Simulation summary

formula; case; method; remark; ¹⁷O quadrupolar coupling constant C_Q [MHz]
reduced-density amorphous InGaZnO₄ (ρ = 5.53 g cm⁻³); O atom (bonded to 1 In, 1 Ga and 1 Zn at 1.84 to 2.09 Å), non-defective cell, melt-quench realization 7; HSE06 on r2SCAN geometries; "such values missed their lab check; a learned potential made the glass"; 4.08